Formula & Space group & Method & Result \\
\hline
TiMgCsI6 & C2 & r²SCAN+U+rVV10 shifted to the HSE06 gap & refractive index at 589 nm (at 20° from c) 2.00; refractive index at 589 nm (at 21° from a) 2.05; refractive index at 589 nm (along b) 2.07 \\
Nd[B(OH)4](SO4)·2H2O & P2_1/m & r²SCAN+rVV10 shifted to the HSE06 gap & refractive index at 589 nm (along b) 1.57; refractive index at 589 nm (at 29° from c) 1.59; refractive index at 589 nm (at 26° from a) 1.61 \\